Calculated properties

Task: estimate the HSE06 (partly with r2SCAN force constants) + T-matrix and Boltzmann transport result for the point defect Al_i in GaN (q = +1, defect density 1×10²⁰ cm⁻³, without phonon-carrier scattering) (remark: the same calculation in r2SCAN missed its lab check on dopants that give free carriers; the defect's scattering is probably a little low; rough, as an atom is too loosely held to be harmonic).
Answer: mean phonon-defect scattering rate at 1 THz (force-constant perturbation only) 0.33 ns⁻¹, mean phonon-defect scattering rate at 1.5 THz (force-constant perturbation only) 9.9 ns⁻¹, mean phonon-defect scattering rate at 2 THz (force-constant perturbation only) 140 ns⁻¹, mean phonon-defect scattering rate at 3 THz (force-constant perturbation only) 16 ns⁻¹, mean phonon-defect scattering rate at 4 THz (force-constant perturbation only) 58 ns⁻¹ and mean phonon-defect scattering rate at 6 THz (force-constant perturbation only) 100 ns⁻¹

Q: What does r2SCAN + T-matrix and Boltzmann transport give for the point defect Cr_i in AlN (q = +3, S = 3/2, without phonon–carrier scattering, n_def = 1×10²⁰ cm⁻³) (remark: this method missed its lab check on dopants that give free carriers; the defect's scattering is probably a little low; leaves out scattering by the defect's spin or reorientation)?
A: The mean phonon-defect scattering rate at 2 THz (force-constant perturbation only) is 0.45 ns⁻¹, the mean phonon-defect scattering rate at 3 THz (force-constant perturbation only) is 3.1 ns⁻¹, the mean phonon-defect scattering rate at 4 THz (force-constant perturbation only) is 18 ns⁻¹, the mean phonon-defect scattering rate at 6 THz (force-constant perturbation only) is 96 ns⁻¹, the mean phonon-defect scattering rate at 8 THz (force-constant perturbation only) is 150 ns⁻¹ and the mean phonon-defect scattering rate at 12 THz (force-constant perturbation only) is 230 ns⁻¹.

Q: What does HSE06 (partly with r2SCAN force constants) + T-matrix and Boltzmann transport give for the point defect Cd_Ga in β-Ga2O3 (octahedrally coordinated Ga site, q = -1, defect density 1e20 cm⁻³, without phonon-carrier scattering) (remark: the same calculation in r2SCAN missed its lab check on dopants that give free carriers; the defect's scattering is probably a little low)?
A: The mean phonon-defect scattering rate at 1.5 THz (force-constant perturbation only) is 0.95 ns⁻¹, the mean phonon-defect scattering rate at 2 THz (force-constant perturbation only) is 4.1 ns⁻¹, the mean phonon-defect scattering rate at 3 THz (force-constant perturbation only) is 54 ns⁻¹, the mean phonon-defect scattering rate at 4 THz (force-constant perturbation only) is 54 ns⁻¹ and the mean phonon-defect scattering rate at 6 THz (force-constant perturbation only) is 51 ns⁻¹.

Q: What does r2SCAN + T-matrix and Boltzmann transport give for the point defect Si_In in GaInZnO4 (space group R3m) (ordered host, 1×10²⁰ defects per cm³ in charge state +1, excluding free-carrier scattering) (remark: this method missed its lab check on dopants that give free carriers; the defect's scattering is probably a little low; the real, disordered material conducts heat much less well)?
A: The mean phonon-defect scattering rate at 0.5 THz (force-constant perturbation only) is 0.0059 ns⁻¹.

Q: What does r2SCAN + T-matrix and Boltzmann transport give for interstitial Si in zinc-blende GaAs (space group F-43m) (neutral, 1e20 defects/cm³) (remark: this method missed its lab check; its structure depends on the supercell's size)?
A: The mean phonon-defect scattering rate at 0.5 THz (force-constant perturbation only) is 1.0 ns⁻¹, the mean phonon-defect scattering rate at 1 THz (force-constant perturbation only) is 93 ns⁻¹, the mean phonon-defect scattering rate at 1.5 THz (force-constant perturbation only) is 61 ns⁻¹, the mean phonon-defect scattering rate at 2 THz (force-constant perturbation only) is 86 ns⁻¹, the mean phonon-defect scattering rate at 3 THz (force-constant perturbation only) is 89 ns⁻¹ and the mean phonon-defect scattering rate at 4 THz (force-constant perturbation only) is 50 ns⁻¹.

Task: estimate the r2SCAN + T-matrix and Boltzmann transport result for the point defect Fe_i in ZnO (q = +3, S = 5/2, without phonon–carrier scattering, n_def = 1×10²⁰ cm⁻³) (remark: this method missed its lab check on dopants that give free carriers; the defect's scattering is probably a little low; leaves out scattering by the defect's spin or reorientation).
Answer: mean phonon-defect scattering rate at 1.5 THz (force-constant perturbation only) 57 ns⁻¹, mean phonon-defect scattering rate at 2 THz (force-constant perturbation only) 140 ns⁻¹, mean phonon-defect scattering rate at 3 THz (force-constant perturbation only) 120 ns⁻¹ and mean phonon-defect scattering rate at 4 THz (force-constant perturbation only) 150 ns⁻¹